| formula | system | method | remark | C_Q(¹⁷O) [MHz] |
|---|---|---|---|---|
| amorphous In-Ga-Zn-O (In:Ga:Zn = 2:1:1) | O atom (bonded to 2 In, 1 Ga and 1 Zn; 3.28 Å from the defect) at interstitial H (charge -1; as a hydroxyl; nearest metals Zn at 2.5 Å, Zn at 2.6 Å, In at 2.6 Å, In at 2.8 Å and Ga at 2.8 Å) | LAK on r²SCAN geometries | such values missed their lab check; a learned potential made the glass; metals trap two of the electrons, and in HSE06 such forms are almost never as stable as charge +1; includes a lasting rearrangement of the glass | -1.94 |